Al$_4$Co$_5$Fe, (110) film, ~8 Å thick, outermost Al replaced by Sn | DFT-LDA | total magnetic moment per atom: 0.46 μB per atom
CuGeU (P$\bar{6}$m2, #187), (11$\bar{2}$0) surface plane, 10.2 Å thick | optPBE-vdW | total magnetic moment per atom: 0.89 μB per atom
CoPt$_2$Zr, (100) film, ~8 Å slab cut parallel to {110} of the tetragonal parent structure, with Ir occupying the outermost Co sites | BEEF-vdW | total magnetic moment per atom: 0.17 μB per atom
RbCrSe2 (R-3m), (11-20) surface, 5.7 Å film | mBEEF | total magnetic moment per atom: 0.75 μB per atom
CCr$_3$Ga (Cmcm, #63) | BEEF-vdW | total magnetic moment per atom: 0.00 μB per atom
CuMnO2F2 (Cmmm) | BEEF-vdW | total magnetic moment per atom: 0.56 μB per atom
CoFe$_3$Mn (Cm, #8), (010) surface plane, 5.9 Å thick | DFT (PBEsol) | total magnetic moment per atom: 2.06 μB per atom
BiNiO$_4$ (I4$_1$md, #109) | rMS-RPBEl | total magnetic moment per atom: 0.17 μB per atom
Co$_6$Fe$_6$NiPd (Amm2, #38) | DFT (r2SCAN) | total magnetic moment per atom: 2.07 μB per atom
CrRh (P4/mmm, #123), (110) surface plane, 7.4 Å thick | DFT-LDA (remark: doubtful) | total magnetic moment per atom: 0.44 μB per atom
NpSe (Fm-3m), (110) surface, 8.0 Å film | DFT (PBEsol) | total magnetic moment per atom: 2.24 μB per atom
CoCuPdSn (P3m1, #156), (11$\bar{2}$0) surface plane, 3.9 Å thick | hybrid DFT (HSE06) | total magnetic moment per atom: 0.52 μB per atom
CaFeNiAs2 (I-4m2), (100) surface, 7.9 Å film | DFT (r2SCAN) (remark: not the ground state) | total magnetic moment per atom: 0.58 μB per atom
CoRh (P$\bar{3}$m1, #164), (10$\bar{1}$0) surface plane, 4.5 Å thick | SOGGA | total magnetic moment per atom: 0.96 μB per atom
NiAlS2 (I-42d), (110) surface, 5.5 Å film | DFT (PBEsol) | total magnetic moment per atom: 0.25 μB per atom
Eu2RuH6 (Fm-3m) | DFT (r2SCAN) | total magnetic moment per atom: 1.56 μB per atom
Co$_3$GeMn$_2$ (P$\bar{3}$m1, #164), (10$\bar{1}$0) surface plane, 3.5 Å thick | hybrid DFT (HSE06) | total magnetic moment per atom: 2.32 μB per atom
C$_2$Cr$_4$Ge$_3$La$_2$Si (I4mm, #107) | DFT (PBEsol) | total magnetic moment per atom: 0.14 μB per atom
CoFeNiPd (P4mm, #99), (110) surface plane, 3.6 Å thick | vdW-DF-C09 | total magnetic moment per atom: 1.49 μB per atom
FeIO$_6$Rb (P312, #149), (11$\bar{2}$0) surface plane, 5.0 Å thick | DFT (PBEsol) | total magnetic moment per atom: 0.44 μB per atom
Co$_2$Fe$_2$Ge (R$\bar{3}$m, #166), (0001) surface plane, 4.1 Å thick | hybrid DFT (HSE06) | total magnetic moment per atom: 1.97 μB per atom
F$_8$Ni$_2$Pt (C2/m, #12) | PBEsol+SOC (remark: not the ground state) | total magnetic moment per atom: 0.36 μB per atom
MnFe2Ni (P3m1), (11-20) surface, 4.9 Å film | DFT (PBEsol) (remark: doubtful) | total magnetic moment per atom: 1.61 μB per atom
L12 FeNi$_3$ (Pm$\bar{3}$m, #221) | DFT (r2SCAN) | total magnetic moment per atom: 1.30 μB per atom [expt.: saturation moment per atom 1.22 μB (single crystal, 300 K, atomically ordered, volume magnetization)]